First-principles data

intermetallic Co11Pd3 (space group P3m1), Ni-on-Pd substitution (site 3 of 3), 11.1% Ni doping by r2SCAN meta-GGA → average DOS within approximately ±0.4 eV of the Fermi level 0.735 states/eV per atom, spin polarization near the Fermi level -64.65 %, largest on-site spin moment 1.922 μ_B
Sr7Au3 (space group P63mc), neutral Sr vacancy (site 3 of 3), 40-atom cell by HSEsol → average DOS within approximately ±0.4 eV of the Fermi level 0.630 states/eV per atom
ZrHf3S7Te (space group P3m1), Se-on-S substitution (site 4 of 7), 1/28 substitution by r2SCAN+D3(BJ) → average DOS within approximately ±0.4 eV of the Fermi level 0.160 states/eV per atom
intermetallic Au3In3Sn (space group R-3), Bi-on-Sn substitution, 1/4 substitution by HSE06 hybrid DFT → average DOS within approximately ±0.4 eV of the Fermi level 0.341 states/eV per atom
C15 ThMg2, Er-on-Th substitution, 1/8 substitution by DFT (PBEsol) (remark: doubtful) → average DOS within approximately ±0.4 eV of the Fermi level 1.166 states/eV per atom
zirconium monosulfide (ZrS) (space group P4/nmm) by MS0 → average DOS within approximately ±0.4 eV of the Fermi level 0.562 states/eV per atom
alpha-Cr2Ti, Cd-on-Ti substitution, 1/8 substitution by OFR2 → average DOS within approximately ±0.4 eV of the Fermi level 0.832 states/eV per atom
intermetallic Ta2NbIr (space group P4_2/mmc), Ag-on-Ir substitution, 1/8 substitution by r2SCAN meta-GGA → average DOS within approximately ±0.4 eV of the Fermi level 0.660 states/eV per atom
yttrium cobalt germanide Y2Co3Ge (space group R-3m), neutral C interstitial, 24 atoms/cell by HSE06 hybrid DFT (remark: doubtful: the cells may be in different spin or electronic states, so their differences needn't come from the stated change) → average DOS within approximately ±0.4 eV of the Fermi level 0.348 states/eV per atom
calcium gold indium germanide Ca3AuIn3Ge2 (space group P-62m) by r2SCAN meta-GGA → average DOS within approximately ±0.4 eV of the Fermi level 0.199 states/eV per atom
intermetallic IrAl3 (space group P6_3/mmc), Co-on-Al substitution (11-fold site), 16.7% Co doping by HSE06 hybrid DFT → average DOS within approximately ±0.4 eV of the Fermi level 0.354 states/eV per atom
intermetallic Fe2CoPt3 (space group P4/mmm) by DFT (PBEsol) → average DOS within approximately ±0.4 eV of the Fermi level 0.924 states/eV per atom, spin polarization near the Fermi level -40.04 %, Voigt–Reuss–Hill shear modulus 116.5 GPa, VRH Young's modulus 301.3 GPa, stiffness matrix element C11 472.2 GPa, stiffness matrix element C12 99.37 GPa
intermetallic Rh2CoAl3 (space group P4/mmm), neutral Rh-on-Co antisite, 24 atoms/cell by DFT (PBEsol) → average DOS within approximately ±0.4 eV of the Fermi level 0.329 states/eV per atom, spin polarization near the Fermi level 3.23 %, total spin moment per cell 0.369 μ_B, largest on-site spin moment 0.189 μ_B
Hf2Zr2TiN5 (space group I4mm), neutral Zr-on-Hf antisite (site 1 of 2), 50-atom cell by r2SCAN+SOC → average DOS within approximately ±0.4 eV of the Fermi level 0.354 states/eV per atom
Ba2Ca4Bi3F2 (space group I4/mmm), neutral H interstitial, 33-atom cell by vdW-DF3-opt1 → average DOS within approximately ±0.4 eV of the Fermi level 0.470 states/eV per atom
half-Heusler NiMgSb (space group F-43m) by HSE06 hybrid DFT → average DOS within approximately ±0.4 eV of the Fermi level 0.366 states/eV per atom
PtSn3S5Te3 (space group Cm), In-on-Sn substitution (site 1 of 3), 1/6 substitution by HSE06+D3(BJ) → average DOS within approximately ±0.4 eV of the Fermi level 0.097 states/eV per atom
AlIn6P3As4 (space group Cm), neutral Al-on-As antisite (site 3 of 4), 42 atoms/cell by r2SCAN meta-GGA → average DOS within approximately ±0.4 eV of the Fermi level 0.387 states/eV per atom
Sc4C2Bi (space group R-3m), W-on-Sc substitution (site 2 of 2), 6.25% W doping by HSE06 hybrid DFT → average DOS within approximately ±0.4 eV of the Fermi level 0.457 states/eV per atom
Ti3InS6 (space group R-3), Sc substituting for In, 1 in 4 by HSE06 hybrid DFT (remark: doubtful) → average DOS within approximately ±0.4 eV of the Fermi level 0.320 states/eV per atom
intermetallic Ca5Cu2In (space group Fmmm), Zn-on-In substitution, 1/4 substitution by DFT-LDA → average DOS within approximately ±0.4 eV of the Fermi level 0.696 states/eV per atom
Ba6Pt2PdAu (space group R3) by DFT (PBEsol) → average DOS within approximately ±0.4 eV of the Fermi level 0.598 states/eV per atom
ruthenium oxide (RuO2) (space group Pa-3), Hf-on-Ru substitution, 1/8 substitution by r2SCAN+SOC → average DOS within approximately ±0.4 eV of the Fermi level 0.556 states/eV per atom
Ba3SrAs (space group R-3m) by HSE06 hybrid DFT → average DOS within approximately ±0.4 eV of the Fermi level 0.874 states/eV per atom